Computed values

AlN(10-10), with one NH2 on each top Al and one H on each top N, band of the symmetric Hf-N stretch of NH2 bonded to Hf (one mode per cell) at the reacting site before the step N-H* + N-Hf(NH2)3* → (N)2Hf(NH2)2* + NH3 (earlier: HfCl4 binds at N-H and loses Cl as HCl, then NH3 replaces the grafted group's Cl with NH2, releasing HCl (three times)), 0.9 nm² cell / PBEsol (remark: not checked against measurements; another conformer than in r2SCAN+rVV10; rough, from few k-points) / IR intensity per cell summed over both in-plane directions: 44 km/mol
W(001)/Hf0.5Zr0.5O2 (orthorhombic)/W(001) + 6.0 O/nm², O atom (bonded to 2 Zr at 2.13 to 2.23 Å and 2 Hf at 2.16 to 2.23 Å; 2.8 Å from the defect's centre; 4.1 Å into the orthorhombic Hf0.5Zr0.5O2 from the electrode's outer plane that the polarization points towards) at interstitial F (2.5 Å into the orthorhombic Hf0.5Zr0.5O2 from the electrode's outer plane that the polarization points towards) in a stack / r2SCAN ΔSCF (remark: atoms' shifts narrowly missed their lab check; one small model of the interface; the stack has a lower, rebuilt form; includes a wider rearrangement of the stack; the oxide's binding energies are probably too high) / O 1s core-electron binding energy (CEBE) from the Fermi level, with one-line calibration to experiment: 530.94 eV
cubic TiC (#225), vanadium in an interstitial position / r²SCAN / q_Bader(V): 1.13 e / local magnetic moment on V: 0 μ_B / relaxation volume: 21.6 Å³ / nearest V–C separation: 1.87 Å / nearest V–Ti separation: 2.27 Å
amorphous GeSe, reaction Ge-Se + HF → Ge-F + H-Se of one molecule with one Ge-Se bond, at the bond with the lowest transition state found / rev-vdW-DF2 on r2SCAN+rVV10 geometries (remark: barely checked against measurements; a learned potential made the glass; probably about 0.2 eV too low, to judge by coupled cluster on molecules; the attacked bond doesn't fully break) / E_act with respect to the molecule's most favorable state next to the bond: 0.37 eV
aqueous-phase scission of the silicon–germanium bond in Si(GeH3)(OH)2-GeH3 (a molecular model for SiGe) by the F⁻ ion, with 4 extra explicit water molecules and 1 M etchant, via an associative route / r2SCAN-D4/SMD//B3LYP-D4 (remark: this method missed its lab check) / ΔGPC relative to isolated reactants (T = 25 °C): -75.0 kJ mol⁻¹
cubic Sc2O3 (Ia-3), In migration by the interstitial mechanism, path: the lowest for long-range travel, charge +3 / r²SCAN (remark: a rival form or path lies close; not checked against measurements) / activation volume for migration (positive when the barrier increases with pressure): 7.5 Å³ / rate of change of the diffusion barrier with equibiaxial tensile strain in the (001) plane, lowest value over orientations: -120 meV/% / strain derivative of the migration barrier for biaxial strain in the (001) plane (tensile positive), maximum over orientations: -67 meV/% / lower limit over orientations of the slope of hopping barrier versus tensile strain, uniaxial loading along [110]: -68 meV/% / (∂Em/∂ε)_max over orientations, uniaxial stress along [110], tension positive: -2 meV/%
Mo(C6H6)2 adsorbed on Mo(110) precovered with 1.1 C6H6 per nm², 1.75 nm² cell / RPBE//rev-vdW-DF2 (remark: the same calculation in rev-vdW-DF2 missed its lab check on clean surfaces) / E_ads (negative if bound): 0.24 eV
amorphous Si2N2O network, reaction Si-O + H2S → Si-SH + H-O of one molecule with one Si-O bond, for one representative 1.61 Å Si–O bond, attacked Si coordinated by 1 O and 3 N, leaving O by 2 Si, Si–O–Si angle 163° / PBE0-D3(BJ) on r2SCAN+rVV10 geometries (remark: barely checked against measurements; a learned potential made the glass; other bonds change too; probably about 0.2 eV too low, to judge by coupled cluster on molecules; the highest of 2 saddles; includes the molecule's move from another atom, where it may react more easily; a higher saddle may lie on the way) / E_act with respect to the molecule's most favorable state next to the bond: 2.52 eV
surface-hydroxylated m-ZrO2(-111) (4.5 OH_br/nm²), Al atom (in CH3AlCl; bonded to C and Cl, and to 2 O of the surface) of the adsorbed product of the step O-H* + AlMe2Cl → O-AlMeCl* + CH4, surface concentration Γ = 0.75 nm⁻² / HSE06 ΔSCF on r2SCAN+rVV10 geometries (remark: its lab check passed, but had no case like this; its calibration, in a metal, may not carry over; the product may have lower forms) / BE(Al 2p3/2) relative to E_vac of the surface prior to adsorption (single-line experimental calibration): 77.99 eV
SiH3Cl/Si-terminated TaSi2(10-12) with an Cl precoverage of 9.2 nm⁻², cell cross-section 1.53 nm^2 / RPBE//rev-vdW-DF2 (remark: the same calculation in rev-vdW-DF2 missed its lab check on clean surfaces; the surface itself rearranges; the layer rearranges into a lower form than its reference; it may split as it lands; may include a further rebuilding of the surface; the layer is metastable; it binds differently on the clean surface) / adsorption energy relative to that on the clean surface (positive = destabilized): 0.32 eV
GaN(10-10) surface with one NH2 on every surface Ga atom and one H on every surface N atom, etch step *Ga + *NH + HF(g) + HF(g) → *Ga-F + *NH-H + HF(g) (HF splitting its H-F bond over Ga and NH, with a second HF as the proton's relay), supercell cross-section 0.99 nm² / r2SCAN+rVV10 (remark: other bonds change too; the saddle covers only a later part of the step; the saddle may be that of another motion; so low a frequency is only rough) / lower bound on the wavenumber of the unstable (imaginary) mode at the TS: 43 1/cm
tetragonal Ta4N3 (#139), Na hopping between interstitial positions, rock-salt (B1) derivative with ordered vacancies / r²SCAN / q_Bader(Na) at the transition state: 0.71 e / magnetic moment of Na at the transition state: 0 μ_B / saddle-point relaxation volume: 18.7 Å³ / minimum Na-N distance at the transition state: 1.96 Å / minimum Na-Ta distance at the transition state: 2.29 Å
zinc-blende GaAs, (N_As–V_As) defect complex, spin state with total moment 1 μB for defect charge 0 and 0 μB for defect charge -1, metastable form of the defect at charge 0 / HSE06 (remark: one charge is never the lowest (negative U); one vibration describes it poorly; such barriers missed their lab check, and real ones can be far lower) / ΔEb for electron capture, q = 0 (classical, from potential energy curves along the configuration coordinate): 0.02 eV
wurtzite ZnO (#186), (Li_Zn–Na_Zn) defect complex, charge -1, spin 1/2, about C1 symmetry, nucleus: Zn with 4 O at 1.95 to 1.99 Å, 1.99 Å from the atom with the most spin / r2SCAN on HSE06 geometries (remark: the isotropic part lacks core polarization) / a_iso(⁶⁷Zn): -19.3 MHz / b(⁶⁷Zn) (hyperfine convention A∥ = a + 2b): -2.35 MHz
β-Si3N4(0001) with 6.0 NH2 and 6.0 NH per nm², then modified (NH2 replaced by Br: 0.7 per nm²), recoil ejection of SiBr from the surface, E_recoil = 64.16 eV applied to SiBr as a whole along the outward surface normal, 3 Si-N surface bonds, Si 2.30 Å below the topmost atom, 1.50 nm² cell, 0 K, single trajectory, desorbing fragment = kicked atoms and any ligands dragged along, minus those lost / r2SCAN molecular dynamics / departing fragment's kinetic energy normal to the surface at 5.05 fs: 61.74 eV / departing fragment's kinetic energy normal to the surface at 10.12 fs: 57.28 eV / departing fragment's kinetic energy normal to the surface at 15.23 fs: 53.58 eV / departing fragment's kinetic energy normal to the surface at 20.34 fs: 50.94 eV / departing fragment's kinetic energy normal to the surface at 25.47 fs: 49.11 eV / departing fragment's kinetic energy normal to the surface at 30.62 fs: 47.33 eV
gas-phase protonolysis Ti(CH3CH(CH3)O)4 + CH3OH → Ti(CH3CH(CH3)O)3(CH3O) + CH3CH(CH3)OH / ωB97M-V//ωB97X-D3(BJ) / ratio of the Eckart tunneling-corrected to the uncorrected rate constant for the highest TS at 100 °C: 1 / ratio of the Eckart tunneling-corrected to the uncorrected rate constant for the highest TS at 200 °C: 1 / ratio of the Eckart tunneling-corrected to the uncorrected rate constant for the highest TS at 300 °C: 1 / ratio of the Eckart tunneling-corrected to the uncorrected rate constant for the highest TS at 400 °C: 1